First-principles data

compound & symmetry & case & theory & remark & formation energy E_f [eV] \\
\hline
HfTiSi3Ge & Cm, monoclinic & neutral Ge vacancy (V_Ge) (next to 4 Hf, 2 Si and 2 Ti), 24 atoms per supercell, pure elements as reference & DFT-r2SCAN & - & 0.8 \\
HfZr2SiO8 & I-4, tetragonal & neutral Zr vacancy (V_Zr) (4-fold site), 24 atoms per supercell, pure elements as reference & DFT-PBEsol & - & 16.4 \\
Ti3AlN4 & P-43m, cubic & neutral Al vacancy (V_Al), 32 atoms per supercell, pure elements as reference & DFT-PBEsol & - & 2.1 \\
selenium monosulfide (SeS) & P2, monoclinic & neutral Se vacancy (V_Se) (next to 2 S), supercell of 24 atoms, under selenium-rich conditions & PBE+D3(BJ) & - & 1.0 \\
hcp osmium & - & neutral N interstitial (N_i), 36-atom supercell at +1.5% equibiaxial strain parallel to (0001), pure elements as reservoirs & DFT-PBEsol & - & 2.8 \\
InGaAsSb & R3m, rhombohedral & neutral Sb on the As site (Sb_As), 28 atoms per supercell, pure elements as reference & DFT-PBE & doubtful: it includes the strain energy of another functional's geometry & 0.6 \\
Pb7S6Se & C2/m, monoclinic & neutral S self-interstitial (S_i), 28 atoms per supercell, pure elements as reference & PET-OMAD-S (machine-learned potential) & - & 1.2 \\
Hf2CS & R-3m, rhombohedral & neutral H interstitial (H_i), 28 atoms per supercell, pure elements as reference & DFT-PBE & - & 0.9 \\
GaAl5AsP5 & Pmm2, orthorhombic & neutral P on the Al site (P_Al) (next to 4 P), 24 atoms per supercell, pure elements as reference & PBE+D3(BJ) & doubtful: it includes the strain energy of another functional's geometry & 2.9 \\
MgCd3Zn2S6 & P3m1 & neutral Mg-on-S antisite (site 4 of 6), 36-atom cell, from the pure elements & DFT (LDA) & doubtful: it includes the strain energy of another functional's geometry & 6.1 \\
TiMoSe2Te2 & P3m1, trigonal & neutral Te vacancy (V_Te) (next to 3 Ti), 24 atoms per supercell, pure elements as reference & DFT (LDA) & doubtful: it includes the strain energy of another functional's geometry & 0.8 \\
ZrPtSi & Pnma, orthorhombic & neutral Si vacancy (V_Si), 24 atoms per supercell, pure elements as reference & DFT-PBE & - & 2.9 \\
Pb2TiSnO6 & Pmm2, orthorhombic & neutral O vacancy (V_O) (site 4 of 5), 30 atoms per supercell, pure elements as reference & PW91 & doubtful: it includes the strain energy of another functional's geometry & 2.7 \\
Al2Se2ClBr & Pmm2, orthorhombic & neutral Li interstitial (Li_i), (001) biaxial strain ε = -1.2% (indexed on the ordered crystal's axes), 24 atoms per cell, elemental reference states & MACE-MPA-0+D3(BJ) (machine-learned potential) & - & -1.8 \\
ordered Cd0.25Zn0.75O & P3m1, trigonal & neutral Cd vacancy (V_Cd) (site 2 of 2), 48 atoms per supercell, pure elements as reference & DFT-PBE & - & 4.3 \\
Hf4CN3 & Pm-3m, cubic & neutral N self-interstitial (N_i), 32 atoms per supercell, pure elements as reference & DFT-PBE & - & 3.2 \\